rhombohedral LaCl2I [R-3m, no. 166]; vdW-DF-cx; hole mass (harmonic mean over directions): 1.284 m_e; shear modulus (Hill average): 9.56 GPa; Young's modulus (Hill average): 25.53 GPa; elastic constant C11: 65.58 GPa; elastic constant C12: 49.45 GPa
hexagonal RbZnP [P-6m2, no. 187]; MS1; hole mass (harmonic mean over directions): 0.250 m_e
triclinic KScGeBr3Cl3 [P1, no. 1]; MVS (remark: doubtful); hole mass (harmonic mean over directions): 3.187 m_e
orthorhombic HfSiGe2O8 [Cmm2, no. 35]; r2SCAN; hole mass (harmonic mean over directions): 1.635 m_e
tetragonal K2RbPS4 [I-42m, no. 121]; PBEsol; hole mass (harmonic mean over directions): 1.823 m_e
BeZnS2 [Pmc21]; LMBJ; hole mass (harmonic mean over directions): 0.740 m_e
rhombohedral ZnSiN2 (zinc silicon nitride) [R-3m, no. 166]; mBJ; hole mass (harmonic mean over directions): 0.738 m_e
Hg3MoN4 [Pmn21]; r²SCAN+rVV10; hole mass (harmonic mean over directions): 1.208 m_e
ZnHfN2 [R-3m]; AM05; hole mass (harmonic mean over directions): 0.489 m_e; energy relative to the P3m1 structure: 112.8 meV/atom
ZnCdAl2As2O2 [P21]; LDA; hole mass (harmonic mean over directions): 0.604 m_e; energy of mixing from ZnAlAsO and CdAlAsO in the Pca21 structure: -2.163 meV/atom
rhombohedral Al3GaS3Se3 [R3, no. 146]; PBEsol (remark: doubtful); hole mass (harmonic mean over directions): 1.076 m_e
monoclinic Gd2Si2O7 (gadolinium disilicate) [C2/m, no. 12]; PBEsol+U (remark: doubtful); hole mass (harmonic mean over directions): 2.335 m_e